First-principles data

At the DFT-r2SCAN level, Ga₂Ru (Fddd) shows a C11 of 322 GPa, a C12 of 82.5 GPa, a C13 of 131 GPa, a C22 of 281 GPa, a C23 of 113 GPa and a C33 of 387 GPa.

At the DFT-r2SCAN level, Ga₄Cu₃RuY₂ (P4̄m2) shows a C11 of 165 GPa, a C12 of 79.8 GPa, a C13 of 93.6 GPa, a C33 of 166 GPa, a C44 of 60.8 GPa and a C66 of 62.3 GPa.

According to r2SCAN+U, CoNiCuF₆ (C2/c) has a C11 of 163 GPa, a C12 of 87.8 GPa, a C13 of 76.8 GPa, a C22 of 148 GPa, a C23 of 76.1 GPa and a C33 of 107 GPa.

At the DFT-r2SCAN level, Nb₂Sc₂C₃ (C2/m) shows a C46 of 14.0 GPa.

According to r2SCAN+rVV10, TiTeSe (P2/m) has a C46 of 4.1 GPa.

At the DFT-r2SCAN level, high-temperature cubic rubidium perchlorate shows a C11 of 29.9 GPa, a C12 of 9.3 GPa and a C44 of 8.1 GPa.

According to DFT-r2SCAN, Ru₆HfP₄ (P6̄m2) has a C11 of 438 GPa, a C12 of 180 GPa, a C13 of 190 GPa, a C33 of 397 GPa and a C44 of 88.9 GPa.

According to DFT-r2SCAN, IrCeGe (Pnma) has a C11 of 152 GPa, a C12 of 76.7 GPa, a C13 of 97.6 GPa, a C22 of 192 GPa, a C23 of 135 GPa and a C33 of 198 GPa.

At the r2SCAN+U level, VZnP₂O₇ (P1̄) shows a C44 of 55.2 GPa, a C55 of 43.5 GPa, a C66 of 46.9 GPa, a C14 of -23.0 GPa, a C15 of 33.9 GPa and a C16 of -1.3 GPa.

According to DFT-r2SCAN, Ba10Cu5O17 (P-1) has a C44 of 44.2 GPa, a C55 of 34.5 GPa, a C66 of 35.3 GPa, a C14 of 9.0 GPa, a C15 of 6.7 GPa and a C16 of -5.8 GPa.

According to DFT-r2SCAN, LaIrAl11 (C2/m) has a C44 of 48.7 GPa, a C55 of 49.5 GPa, a C66 of 58.6 GPa, a C15 of 0.6 GPa, a C25 of -14.5 GPa and a C35 of 5.5 GPa.

At the DFT-r2SCAN level, BeLiBO₃ (P1̄) shows a C11 of 267 GPa, a C12 of 87.7 GPa, a C13 of 68.6 GPa, a C22 of 307 GPa, a C23 of 52.5 GPa and a C33 of 97.6 GPa.

According to r2SCAN+rVV10, C10H8ClN3O2 (P-1) has a C45 of -0.8 GPa, a C46 of 2.9 GPa and a C56 of -0.7 GPa.

At the DFT-r2SCAN level, AuAgRhSc (Pmmm) shows a C44 of 80.2 GPa, a C55 of 87.6 GPa and a C66 of 62.0 GPa.

At the DFT-r2SCAN level, CoCrSrP₂ (I4̄m2) shows a C11 of 154 GPa, a C12 of 16.6 GPa, a C13 of 48.3 GPa, a C33 of 87.4 GPa, a C44 of 38.7 GPa and a C66 of 69.7 GPa.

At the DFT-r2SCAN level, BaAg2SiSeS3 (P1) shows a C45 of 1.7 GPa, a C46 of 2.4 GPa and a C56 of -4.4 GPa.

According to r2SCAN+rVV10, C₁₉H₂₀O₄ (P1) has a C24 of -3.7 GPa, a C25 of 2.0 GPa, a C26 of 0.9 GPa, a C34 of -4.4 GPa, a C35 of 2.1 GPa and a C36 of -1.8 GPa.

According to DFT-r2SCAN, AlCoSc₃ (C2/m) has a C46 of 15.0 GPa.

At the DFT-r2SCAN level, RhGaSn (F-43m) shows a C11 of 151 GPa, a C12 of 101 GPa and a C44 of 31.1 GPa.

At the DFT-r2SCAN level, Zn₃Rh₄V (Pmmm) shows a C11 of 254 GPa, a C12 of 171 GPa, a C13 of 188 GPa, a C22 of 302 GPa, a C23 of 126 GPa and a C33 of 300 GPa.

According to DFT-r2SCAN, MgCa₂Sr₃ (Cmmm) has a C11 of 28.5 GPa, a C12 of 5.2 GPa, a C13 of 14.4 GPa, a C22 of 26.5 GPa, a C23 of 15.0 GPa and a C33 of 16.8 GPa.

At the r2SCAN+rVV10 level, Sn₃Te₄ (C2/m) shows a C46 of 4.1 GPa.

At the DFT-r2SCAN level, Cr3Mn (P4/mmm) shows a C11 of 203 GPa, a C12 of -1.1 GPa, a C13 of 1.4 GPa, a C33 of 147 GPa, a C44 of 99.7 GPa and a C66 of 100 GPa.

According to r2SCAN+U, In₂MnF₆ (P1̄) has a C45 of 5.5 GPa, a C46 of -0.8 GPa and a C56 of -1.1 GPa.

At the r2SCAN+U level, FeBiF₆ (R3̄) shows a C11 of 33.0 GPa, a C12 of -9.0 GPa, a C13 of 15.9 GPa, a C33 of 57.4 GPa, a C44 of 35.1 GPa and a C14 of -16.2 GPa.

At the DFT-r2SCAN level, SnCoFe₂C (Cmmm) shows a C11 of 321 GPa, a C12 of 137 GPa, a C13 of 99.0 GPa, a C22 of 234 GPa, a C23 of 108 GPa and a C33 of 322 GPa.

At the r2SCAN+U level, dysprosium orthoferrite (Pnma) shows a C44 of 90.4 GPa, a C55 of 86.0 GPa and a C66 of 121 GPa.

According to DFT-r2SCAN, Nb₂La₂N₃ (C2/m) has a C44 of 77.8 GPa, a C55 of 88.9 GPa, a C66 of 89.3 GPa, a C15 of 14.3 GPa, a C25 of -2.8 GPa and a C35 of 20.1 GPa.

According to r2SCAN+rVV10, C₁₀H₈F₃LiN₄O (P1̄) has a C24 of -1.4 GPa, a C25 of -2.9 GPa, a C26 of -0.4 GPa, a C34 of 0.6 GPa, a C35 of 0.9 GPa and a C36 of 1.4 GPa.

At the DFT-r2SCAN level, Al₂Ti₆Ge (P6̄2m) shows a C11 of 207 GPa, a C12 of 83.2 GPa, a C13 of 93.2 GPa, a C33 of 147 GPa and a C44 of 87.8 GPa.

At the r2SCAN+U level, CoYSrO₄ (I4mm) shows a C11 of 363 GPa, a C12 of 50.6 GPa, a C13 of 93.6 GPa, a C33 of 343 GPa, a C44 of 94.9 GPa and a C66 of 82.9 GPa.

At the DFT-r2SCAN level, SnCu₂Ca₂ (Immm) shows a C11 of 118 GPa, a C12 of 45.8 GPa, a C13 of 31.7 GPa, a C22 of 90.1 GPa, a C23 of 41.5 GPa and a C33 of 78.7 GPa.